Within MACE-MPA-0 (machine-learned potential), Ba2Ag2SO3 (Fmmm) is found to have an energy of formation of -1.37 eV/atom. YNi2Ge (P6_3/mmc, No. 194) was studied in SevenNet-0 (machine-learned potential), where its energy of formation equals -0.63 eV/atom. Cd2HgZn3Te6 (P3m1, No. 156) was studied in r2SCAN+SOC, where its energy of formation equals -0.48 eV/atom. InAl3As2P2 (P3m1) was studied in DFT-PBEsol, where its energy of formation equals -0.41 eV/atom. Within DFT (LDA), Zr3MoRh2 (P4/mmm) (remark: doubtful: it includes the strain energy of another functional's geometry) is found to have an energy of formation of -0.55 eV/atom. Within DFT-r2SCAN, Sn3Mg3Se5Te (P3m1) is found to have an energy of formation of -0.73 eV/atom. Within SevenNet-l3i5 (machine-learned potential), ordered Hf0.5Zr0.5In0.5Ga0.5 (P4mm, No. 99) (remark: doubtful: it relaxed to a cell whose proportions differ from the given one's by over 8%) is found to have an energy of formation of -0.40 eV/atom. Within rev-vdW-DF2, Zr8TaW (P-1, No. 2) (remark: doubtful: it includes the strain energy of another functional's geometry) is found to have an energy of formation of 0.07 eV/atom. Within DFT-PBEsol, NbNi (P4/mmm, No. 123) is found to have an energy of formation of -0.17 eV/atom. Experiment gives NbNi (phase not stated) a formation enthalpy of -45.2 kJ/mol. InClBr2 (P1, No. 1) was studied in DFT (LDA) (remark: doubtful: it includes the strain energy of another functional's geometry), where its energy of formation equals -1.25 eV/atom. Within DFT-PBEsol, BaLa2Ru (R3m, No. 160) is found to have an energy of formation of -0.10 eV/atom. InAlB2N4 (Pm) was studied in vdW-DF-cx (remark: doubtful: it includes the strain energy of another functional's geometry), where its energy of formation equals -0.86 eV/atom. InB4PSbAs3 (P1) was studied in PET-OMAD-S (machine-learned potential), where its energy of formation equals 0.13 eV/atom. Within DFT-r2SCAN, Ti5WAu2 (P-4m2, No. 115) is found to have an energy of formation of -0.31 eV/atom. PtTiCuAl3 (Pmm2, No. 25) was studied in vdW-DF-cx, where its energy of formation equals -0.44 eV/atom. HfIr7 (Fm-3m) was studied in rev-vdW-DF2 (remark: doubtful: it includes the strain energy of another functional's geometry), where its energy of formation equals -0.38 eV/atom.